{"formula": "Ba2PdLi", "sg": "R3m", "xc": "rVV10+SOC", "density of states within about 0.2 eV of the Fermi energy [states/eV per atom]": 0.988}
{"formula": "Hg4ZnSe2Te3", "sg": "R3m", "xc": "SG4", "lowest ω_opt(Γ) (< 0 if imaginary) [cm^-1]": 16.25}
{"formula": "RhCd2Zn3", "sg": "P4/mmm", "xc": "DFT (r2SCAN)", "calculated bandgap [eV]": 0.00}
{"formula": "double perovskite strontium aluminum niobate", "xc": "DFT-PBEsol", "enthalpy of formation [eV per atom]": -3.15}
{"formula": "CrB", "sg": "Cmcm", "case": "+0.75% shear strain between [001] and [010]", "xc": "DFT-PBEsol", "lowest ω_opt(Γ) (< 0 if imaginary) [cm^-1]": 285.5}
{"formula": "Ga2Al3P4As", "sg": "Imm2", "case": "under biaxial strain of +2.4% in the (010) plane, other dimensions fixed", "xc": "DFT-PBEsol", "static dielectric constant": 12.1}
{"formula": "Sn4CGe3", "sg": "P-4m2", "xc": "AM05", "calculated bandgap [eV]": 0.00}
{"formula": "ordered Sn0.25Si0.75O2", "sg": "P-4", "xc": "hybrid DFT (HSE06)", "remark": "doubtful", "reciprocal of the direction-averaged inverse hole effective mass [mₑ]": 4.234}